Simulation summary

KZnAs (space group P-6m2), P substituting for As, 1 in 12
functional: GGA-PBEsol
substitutional energy: -0.02 eV

In2SnBi2 (space group C2/m), In-site Mg (2-fold site), 1 of 12 replaced
functional: LDA
remark: doubtful
mean density of states in a window of roughly ±0.4 eV centred on EF: 0.448 states/eV per atom